Calculated properties

compound; symmetry; system; theory; valence band maximum below the vacuum level [eV]
SnPtS4; P2/m; sheet, number of layers: 1; r²SCAN+rVV10; 6.39
NaBiO2; C2/c; (001) surface plane, slab thickness = 7.2 Å; revPBE; 4.06
Si3H; -; sheet; DFT-HSE06; 5.22
CsInI2; P-3m1; (10-10) surface plane, slab thickness = 17.9 Å; DFT-PBEsol; 5.21